At the PBE level, MoN (space group P63/mmc) (-3% biaxial strain in the (0001) plane) shows an electronic density of states near the Fermi level (within about 0.2 eV) of 0.390 states/eV per atom, an E<sub>strained</sub> − E<sub>unstrained</sub> of 42.51 meV per atom and a direction-averaged in-plane stress σ<sub>ip</sub> (positive for tension) of -23.51 GPa.

According to revPBE, trigonal MgLu<sub>2</sub>C<sub>2</sub> (space group P-3m1, #164) has an electronic density of states near the Fermi level (within about 0.2 eV) of 0.048 states/eV per atom.

According to PBE, SrPbRhO4 (space group I4mm) has an electronic density of states near the Fermi level (within about 0.2 eV) of 0.552 states/eV per atom.

According to LDA, IrPdGe2 (space group Pmc21) has an electronic density of states near the Fermi level (within about 0.2 eV) of 0.197 states/eV per atom.

According to PBE, hcp Au has an electronic density of states near the Fermi level (within about 0.2 eV) of 0.305 states/eV per atom, a Fermi-surface average of v<sub>F</sub> of 12.97 10⁵ m/s, an isotropic shear modulus μ (Hill approximation) of 24.03 GPa, a VRH Young's modulus of 68.13 GPa, a total energy with respect to the face-centered cubic phase of 2.80 meV per atom and a Poisson's ratio (Voigt–Reuss–Hill average) of 0.417. Experimentally, Au (Fm-3m) has a shear modulus of 27 GPa (approximate value). Experimentally, Au (fcc, Fm-3m) has a Young's modulus of 81 GPa and a Poisson's ratio of 0.44.

At the r²SCAN level, MnCoPt3Ni3 (space group P-4m2) shows an electronic density of states near the Fermi level (within about 0.2 eV) of 0.609 states/eV per atom, a spin polarisation near the Fermi level of -53.40 % and a largest local spin magnetic moment μ<sub>spin</sub> of 3.962 Bohr magnetons.

At the r²SCAN level, orthorhombic NbWGe<sub>2</sub> (space group Pmmm, #47) (at p = 3 GPa) shows an electronic density of states near the Fermi level (within about 0.2 eV) of 0.540 states/eV per atom and a Fermi-surface average of v<sub>F</sub> of 6.652 10⁵ m/s.

According to PBE, CsCl-type CoFe (+2% (001) biaxial strain) (remark: doubtful) has an electronic density of states near the Fermi level (within about 0.2 eV) of 0.716 states/eV per atom and a Fermi-surface average of v<sub>F</sub> of 3.831 10⁵ m/s.

At the TPSS level, rhombohedral Ag<sub>5</sub>F<sub>3</sub>Cl<sub>2</sub> (space group R-3m, #166) (at p = 3 GPa) shows an electronic density of states near the Fermi level (within about 0.2 eV) of 0.182 states/eV per atom.

According to PBE, rhombohedral W<sub>4</sub>HfCN<sub>4</sub> (space group R3m, #160) (fixed Ti<sub>4</sub>HfCN<sub>4</sub> cell) has an electronic density of states near the Fermi level (within about 0.2 eV) of 0.486 states/eV per atom.

According to revPBE, rhombohedral CuAl<sub>3</sub> (space group R-3m, #166) has an electronic density of states near the Fermi level (within about 0.2 eV) of 0.415 states/eV per atom.

According to LDA, hcp Ru (space group P63/mmc) has an electronic density of states near the Fermi level (within about 0.2 eV) of 0.791 states/eV per atom and a Fermi-surface average of v<sub>F</sub> of 6.620 10⁵ m/s.

At the LDA level, tetragonal Sr<sub>2</sub>MnCoO<sub>6</sub> (space group P4/mmm, #123) (-1.6% (100) biaxial strain) shows an electronic density of states near the Fermi level (within about 0.2 eV) of 0.665 states/eV per atom, a spin polarisation near the Fermi level of 12.90 %, a largest local spin magnetic moment μ<sub>spin</sub> of 2.155 Bohr magnetons, an E<sub>strained</sub> − E<sub>unstrained</sub> of 5.561 meV per atom and a direction-averaged in-plane stress σ<sub>ip</sub> (positive for tension) of -5.229 GPa.

According to r²SCAN, orthorhombic Ga<sub>2</sub>BAsSb<sub>2</sub> (space group Imm2, #44) has an electronic density of states near the Fermi level (within about 0.2 eV) of 0.054 states/eV per atom.

According to r2SCAN+D3(BJ), cubic Cd<sub>2</sub>LiGe (space group F-43m, #216) (at p = 1.5 GPa) has an electronic density of states near the Fermi level (within about 0.2 eV) of 0.341 states/eV per atom and a Fermi-surface average of v<sub>F</sub> of 10.09 10⁵ m/s.

At the PBEsol level, monoclinic Cu<sub>3</sub>Al<sub>2</sub> (space group C2/m, #12) shows an electronic density of states near the Fermi level (within about 0.2 eV) of 0.207 states/eV per atom.